Computed values

Cu4Hg2Si2S4TeSe3 in P1 by HSE06 → calculated energy band gap 1.08 eV
tetragonal SnNi2Tb2 in P4/mbm, no. 127, (100) face, 7.2 Å film by PBEsol+SOC → γ_surf 1.48 J/m^2
Sr2Au3Ag in Cm, neutral Sr vacancy (site 2 of 2), 24-atom cell, from the pure elements by PBEsol → formation energy 3.10 eV
trigonal AuCaAs in P31m, no. 157, Si_As center (next to 3 Au and 6 Ca), 1 in 9 by SOGGA → energy of substitution 0.66 eV
hexagonal In3Sc10Te3 in P-62m, no. 189, Ga_In center, 1 in 6 by PET-MAD-S 1.6 (machine-learned potential) → energy of substitution -0.47 eV
BaCaPb in P4/nmm, (101) surface, 17.8 Å film by r2SCAN → CBM depth below vacuum 3.74 eV
La3TiAl2O9 in Cmmm, neutral La vacancy (site 2 of 2), 30-atom cell by PBEsol → average DOS within approximately ±0.4 eV of the Fermi level 0.403 states/eV per atom, total spin moment m_s of the cell 0.000 Bohr magnetons, largest atomic spin magnetic moment 0.000 Bohr magnetons
rhombohedral OsBaF6 in R-3, no. 148, (11-20) face, 11.2 Å film by PBEsol → calculated energy band gap 0.00 eV
orthorhombic ZnAg2F5 in Cmcm, no. 63, (001) face, 10.6 Å film by r²SCAN+SOC → average DOS within approximately ±0.2 eV of the Fermi level 0.653 states/eV per atom
orthorhombic Al3ZnLi2Ni3Sc3 in Imm2, no. 44 by PET-OMat-S (machine-learned potential) → aggregate shear-wave velocity V_S 3.154 km s⁻¹, elastic-constant Debye temperature T_D 427.1 K
monoclinic In2SSe2 in C2/m, no. 12, free-standing 2D crystal, 2 layers by rVV10 → CBM depth below vacuum 5.17 eV
α-cristobalite germanium oxide, V_Ge⁰ center, 24-atom cell, O-rich by SevenNet-l3i5 (machine-learned potential) → formation energy 6.46 eV
Ti7Rh in Immm, (100) surface, 7.7 Å film by vdW-DF2 → calculated energy band gap 0.00 eV
Rb2Mg3GeP4 in C222, neutral He interstitial, 30-atom cell by r2SCAN → calculated largest E_g near the Fermi energy 1.275 eV, calculated E_gap (HOMO-LUMO) 1.275 eV
monoclinic ordered Mg0.4Cd0.6Se0.4Te0.6 in Cm, no. 8 by r2SCAN → a-axis length 14.86 Å, unit cell dimension b 4.480 Å, c 10.94 Å
In7AlAs8 in Pmm2, Si substituting for As (site 5 of 6), 12.5% Si by vdW-DF3-opt2 → calculated E_gap (HOMO-LUMO) 0.000 eV